the formation of [Zn(NH3)3(H2O)3]²⁺ from [Zn(NH3)2(H2O)4]²⁺ and NH3 in aqueous solution with release of H2O was studied in ωB97M-V/SMD//B3LYP-D4 with 12 explicit outer waters (remark: this method missed its lab check; the method's mean absolute error on like measurements is 1.8 log units), where its log10 of the binding constant at 25 °C equals 2.9 and its standard Gibbs energy of reaction at 25 °C equals -16.4 kJ/mol.

Within DFT (r2SCAN), an O vacancy holding one H (charge 0; as H on metal; the missing O was bonded to 3 In and 1 Ga; nearest metals Zn at 1.7 Å, Ga at 1.8 Å, In at 2.5 Å, Zn at 2.9 Å and Zn at 3.5 Å) in amorphous phase of In-Ga-Zn-O with 3:1:2 cation stoichiometry (remark: not checked against measurements; a learned potential made the glass; this form is never the stable one in HSE06) is found to have a standard deviation of the whole ESR pattern from In, Ga and H hyperfine splittings of 64.5 mT, a standard deviation of the whole ESR pattern from In, Ga and H hyperfine splittings (without the nucleus that adds most) of 19.6 mT and a participation ratio of the spin (as a share of a cell of about 170 atoms) of 0.048.

Within detailed balance with unit sticking on optB88-vdW//rev-vdW-DF2, C2H6/RuAl(100) (Al-terminated) (remark: the same calculation in rev-vdW-DF2 missed its lab check on binding energies) is found to have a log10 of the desorption rate constant in s⁻¹ (200 °C) of 11.4, a log10 of the desorption rate constant in s⁻¹ (300 °C) of 11.7 and a log10 of the desorption rate constant in s⁻¹ (400 °C) of 11.8.

F on As's site in zinc-blende InAs in F-43m (charge +2, F relaxed off the site, no free-carrier scattering) was studied in r2SCAN + T-matrix and Boltzmann transport (remark: this method missed its lab check on dopants that give free carriers; the defect's scattering is probably a little low; the host's gap nearly or wholly closes in this functional; rough, as a distortion around the defect is nearly unstable), where its threshold defect concentration (lowering the lattice thermal conductivity at 300 K by 10%) equals 1.4e+18 cm⁻³ and its threshold defect concentration (lowering the lattice thermal conductivity at 300 K by 50%) equals 2.8e+19 cm⁻³.

Within LAK on r2SCAN geometries, an O atom (bonded to 2 Ga and 1 Zn at 1.81 to 2.03 Å) in amorphous phase of In-Ga-Zn-O with 1:1:2 cation stoichiometry (defect-free, melt-quenched sample 1) (remark: such values missed their lab check; a learned potential made the glass) is found to have a quadrupole coupling C_Q of ¹⁷O of 5.08 MHz.

Within r2SCAN on r2SCAN+rVV10 geometries, a free-standing (101) film of 8 cation layers cut from polar orthorhombic (Pca21) HfO2 (polar axis c, at -3% biaxial strain, with 1 × (OH⁻ added on the positive face and H⁺ added on the negative face) per 34 Å² cell) (remark: not checked against measurements; sensitive to the arrangement of H) is found to have a vacuum level at the polarization's positive face minus that at its negative face of 0.09 eV.

The reaction H2Se(g) → SeH* + H* (dissociative adsorption) at the two atoms of one dimer (bare Ge and bare Ge) on otherwise H-passivated Ge(001)-2×1 surface (lateral cell area of 2.56 nm²) was studied in transition-state theory on HSE06-D3(BJ)//r2SCAN+rVV10 with a ωB97M-V cluster correction (remark: r2SCAN+rVV10 missed its lab check on barriers), where its log10 of the rate of crossing the barrier in s⁻¹ (from the gas at 1 Torr, per free site, 500 °C) equals 4.5, its log10 of the rate constant of crossing the barrier in s⁻¹ (from the adsorbed state, 300 °C) equals 9.5, its log10 of the rate constant of crossing the barrier in s⁻¹ (from the adsorbed state, 400 °C) equals 9.8 and its log10 of the rate constant of crossing the barrier in s⁻¹ (from the adsorbed state, 500 °C) equals 10.1.

Within HSE06 ΔSCF on r2SCAN+rVV10 geometries, an O atom (in C2H5O; bonded to C, and to Si of the surface) of reacted Si(OEt)4 (split into C6H15O3Si (on Si) and C2H5O (on Si)) on clean Si(100)-p(2×2) with buckled dimers (coverage 0.85 × 10¹⁴ cm⁻²) (remark: its lab check passed, but had no case like this; other products may be lower) is found to have a core-level O 1s binding energy (from the vacuum level of the adsorbate-free surface, calibrated to one measured line) of 536.63 eV.

Within r2SCAN+rVV10, the reaction [C5HF6O2]* + HfCp(NMe2)3 → NMe2* + [C5HF6O2]Hf(C5H5)(NMe2)2 (HfCp(NMe2)3 = (cyclopentadienyl)tris(dimethylamido)hafnium) at a full inhibitor layer of hexafluoroacetylacetone (enol) (bound by Hhfac + NH2* → C5HO2F6* + NH3; 1.7 per nm²) on a-Si3N4 slab terminated by NH2 (4.3 nm⁻²) and NH (4.3 nm⁻²) (slab cell with a surface area of 1.16 nm²) (remark: one patch of a glass that a learned potential made; the slab has a lower form) is found to have a reacting Hf-O distance at the transition state of 3.67 Å, a reacting N-Si distance at the transition state of 2.40 Å, a reacting Hf-N distance at the transition state of 2.49 Å and a reacting O-Si distance at the transition state of 1.88 Å.

The reaction [C7H17NO2Si]H* + MoCl5 → [C7H17NO2Si]MoCl4* + HCl at a full inhibitor layer of (3-aminopropyl)triethoxysilane (bound by APTES + H* → SiC7H18NO2* + C2H6O; 1.4 per nm²) on amorphous SiO2 with 4.1 OH per nm² (1.45 nm² cell) was studied in HSE06-D3(BJ)//r2SCAN+rVV10 (remark: not checked against measurements; one patch of a glass that a learned potential made; the slab has a lower form), where its reaction energy (from the separated reactants to the adsorbed products) equals -0.76 eV.

Within r2SCAN-D4/SMD//B3LYP-D4, the aqueous cleavage of the Si-Si bond of SiF-Si across the dimer of a nine-atom cage cut from Si(100) and capped with H (a cluster model of silicon) by water (direct pathway with no adduct intermediate, in pure water, 3 extra water molecules treated explicitly) (remark: this method missed its lab check; the change with temperature is unreliable; a lower path may exist) is found to have a log10 of the Eyring rate per bond in s⁻¹ (80 °C, in pure water) of -0.5 and a log10 of the Eyring rate per bond in s⁻¹ (160 °C, in pure water) of 0.4.

solid W(C5H12N2S)(CO)5 (C5H12N2S has SMILES CN(C)C(=S)N(C)C) (molecular solid, P21/c, 4 f.u. per primitive cell) was studied in rev-vdW-DF2, where its mean W-C bond length equals 2.029 Å, its mean W-S bond length equals 2.588 Å, its shortest intermolecular O-H contact equals 2.43 Å, its shortest intermolecular C-H contact equals 2.80 Å, its shortest intermolecular O-C contact equals 3.12 Å and its shortest intermolecular W-O contact equals 4.14 Å.

Within transition-state theory on optB88-vdW//r2SCAN+rVV10, the reaction [C4H10O3Si]H* + MoCl5 → [C4H10O3Si]MoCl4* + HCl at a full inhibitor layer of butyltrihydroxysilane (bound by Si(nBu)(OH)3 → SiC4H11O3* + ½ H2; 5.6 per nm²), less one molecule per cell, on clean (100) surface of TiN (10 Pa gas pressure, 1.78 nm² cell) (remark: not checked against measurements; the adsorbed precursor is ionized, so this holds only at about one per cell; with estimated vibrations) is found to have a log10 of the net rate per site in s⁻¹, ignoring competing reactions (250 °C) of -6.8, a log10 of the net rate per site in s⁻¹, ignoring competing reactions (400 °C) of -5.3 and a log10 of the net rate per site in s⁻¹, ignoring competing reactions (550 °C) of -4.7.

Within r2SCAN+rVV10, dimethylbis(methylcyclopentadienyl)hafnium adsorbed on a-Ta2O5 with a surface OH coverage of 4.7 per nm² (slab cell with a surface area of 1.27 nm²) (remark: not checked against measurements; one patch of a glass that a learned potential made; the slab has a lower form) is found to have a molecular adsorption energy (negative if bound) of -1.45 eV.

The removal of one surface atom as InBr3(g) on pristine InP(110) after adsorption of 4.1 HBr/nm² (A = 1.47 nm² per surface cell) was studied in r2SCAN+rVV10 (remark: not checked against measurements; an upper bound), where its removal energy (at the easiest site found, with any ligands taken from the surface) equals 4.40 eV.

Within DFT (r2SCAN), an In atom (bonded to 4 O and 1 H; to 5 O without the defect; 1.83 Å from the defect) at interstitial H (charge -1; as H on metal; nearest metals Zn at 1.7 Å, In at 1.8 Å, Zn at 2.6 Å, Ga at 3.2 Å and Zn at 3.2 Å) in amorphous phase of In-Ga-Zn-O with 1:1:4 cation stoichiometry (remark: such values missed their lab check, which had only other elements; a learned potential made the glass; usually not the lowest form at this charge) is found to have a quadrupole coupling C_Q of ¹¹⁵In of -360 MHz and a field-gradient asymmetry η of 0.59.

Within ωB97M-V//ωB97X-D3(BJ), the gas-phase dissociation Ni(MeCp)(OH)⁻ → Ni(MeCp) + OH⁻ (remark: not checked against measurements; the double hybrid and the other functionals disagree) is found to have a dissociation energy at 0 K of 3.32 eV.

Cu-doped Σ7 (21-30)[0001] symmetric tilt grain boundary of hcp Ru (solute coverage of one atom per 0.61 nm²) was studied in DFT (PBEsol) (remark: the same calculation in r2SCAN missed its lab check), where its segregation energy from a substitutional site in bulk Ru (negative if bound) (most stable site) equals -0.75 eV.

Within ωB97M-V/SMD//B3LYP-D4, the aqueous cleavage of the Si-N bond of Si(NH2)3-NH2 (a cluster model of silicon nitride) by HF with H3O⁺ (3 further explicit waters, etchant at 1 mol/L, its parts already together, associative path) (remark: this method missed its lab check) is found to have a Gibbs energy of the third intermediate relative to the separated reactants (adduct, 25 °C) of -118.1 kJ/mol, a Gibbs energy of the fourth intermediate relative to the separated reactants (adduct, 25 °C) of -111.5 kJ/mol, a Gibbs energy of the fourth transition state relative to the separated reactants (Si-F forms, 25 °C) of -89.2 kJ/mol, a Gibbs energy of the fifth intermediate relative to the separated reactants (adduct, 25 °C) of -161.0 kJ/mol, a Gibbs energy of the sixth intermediate relative to the separated reactants (adduct, 25 °C) of -162.7 kJ/mol and a Gibbs energy of the fifth transition state relative to the separated reactants (Si-N breaks, 25 °C) of -135.8 kJ/mol.

The reaction Al* + 3 HCl(g) + TMEDA(g) → Al vacancy holding 3 H + AlCl3(TMEDA)(g) (TMEDA = tetramethylethylenediamine) at a top Al atom (originally bonded to 3 O) on bare (0001) face of alpha-phase Al2O3 (A = 1.37 nm² per surface cell) was studied in rev-vdW-DF2//r2SCAN+rVV10 (remark: not checked against measurements), where its overall reaction energy per atom removed equals -2.91 eV.

Within rev-vdW-DF2, P2/TaSi2(10-12) (Si-terminated) (remark: the surface itself rearranges) is found to have a shortest bond from adsorbate P to surface Si of 2.29 Å, a shortest bond from adsorbate P to surface Ta of 2.52 Å and a P-P bond length within the adsorbate of 2.28 Å.

An In atom (neighbours O at 2.12, 2.12, 2.19 and 2.20 Å; H at 1.81 Å; nearest metal Zn at 3.21 Å; 1.81 Å from the defect) at an O vacancy holding two H (charge 0; as two H on metals; the missing O was bonded to 3 Ga; nearest metals Ga at 1.6 Å, Ga at 2.1 Å, Ga at 2.8 Å, Ga at 2.9 Å and Zn at 3.3 Å) in amorphous InGaZnO4 (cooled at 3 K/ps) was studied in LAK on r2SCAN geometries (remark: such values missed their lab check, which had only other elements; a learned potential made the glass; includes a lasting rearrangement of the glass), where its quadrupole coupling C_Q of ¹¹⁵In equals 213 MHz and its field-gradient asymmetry η equals 0.76.

gaseous SOBr (name: bromooxosulfur) was studied in ωB97M-V//ωB97X-D3(BJ), where its change in the cation's energy on relaxing from the neutral's geometry equals -0.23 eV.

Within r2SCAN+rVV10, one lithium atom on an unsupported 1T-HfSe2 monolayer with two selenium vacancies, one on each side, at the closest possible distance (adatom at its binding site) is found to have a Bader charge of Li of 0.89 e, a Hirshfeld moment of Li of 0.02 μB, a net spin moment of 1 μB, a shortest Li-Se distance of 2.51 Å and a shortest Li-Hf distance of 3.19 Å.